{"formula": "ZrGaAl2", "sg": "P4/mmm", "case": "neutral zirconium self-interstitial, supercell of 32 atoms", "xc": "TM", "density of states within about 0.4 eV of the Fermi energy [states/eV per atom]": 0.446}
{"formula": "Ga13Pb2As12Sb3", "sg": "Cm", "case": "far configuration", "xc": "LDA", "remark": "doubtful: it includes the strain energy of another functional's geometry", "pair interaction energy (negative = attractive) [eV]": 0.207}